Simulation summary

transition-state theory on optB88-vdW//r2SCAN+rVV10 (no better than guessing on published processes) gives the initial uptake of methoxo(methyl)bis(methylcyclopentadienyl)hafnium after the inhibitor butylphosphonic acid (100 Pa; a full layer wherever it stays) on clean Cu(111) compared with amorphous HfO₂ with an OH density of 6.7 nm⁻² (P_prec = 10 Pa) (remark: r2SCAN+rVV10 missed its lab check on sticking probabilities; first steps on ideal surfaces, not a film's selectivity; one patch of a glass that a learned potential made; the limits are for a further step that takes 1 s or no time; this approach missed its lab check on selectivity; uptake on Cu(111) is rough; uptake on HfO2 is rough) a lower bound on the base-10 logarithm of the uptake rate on Cu(111) relative to HfO₂ at 150 °C of -36.1, a lower bound on the base-10 logarithm of the uptake rate on Cu(111) relative to HfO₂ at 250 °C of -31.7, a lower bound on the base-10 logarithm of the uptake rate on Cu(111) relative to HfO₂ at 350 °C of -28.6, an upper estimate of log10 of the uptake rate on Cu(111) relative to HfO₂ at 150 °C of -28.6, an upper estimate of log10 of the uptake rate on Cu(111) relative to HfO₂ at 250 °C of -23.1 and an upper estimate of log10 of the uptake rate on Cu(111) relative to HfO₂ at 350 °C of -19.3.